DFT results

interstitial O atom in the vicinity of the a-Al₂O₃/a-InGaZn₄O₇ interface, 1.4 Å from interface 2 in the amorphous Al₂O₃ layer, with 2 Al and 1 In nearest neighbors at charge +1 versus 2 Al and 1 In at charge -2; HISS (remark: one site in one model; the defect moves or rebonds away from this site; its depth differs with its charge; the same calculation in HSE06 missed its lab check); (0/-2) charge transition level above the a-InGaZn₄O₇ VBM 1.98 eV
interstitial O near the interface of amorphous HfO2 on amorphous InGaZn4O7, 4.3 Å into the amorphous HfO2 from interface 1, bonded to 2 Hf + 1 O at charge +2, bonded to 3 Hf at charge -2; DFT-r2SCAN (remark: one site in one model; a metastable level in HSE06; the glass itself may hold the carrier; not converged with the cell's size; the same calculation in HSE06 missed its lab check); (-1/-2) charge transition level above the a-InGaZn₄O₇ VBM 0.69 eV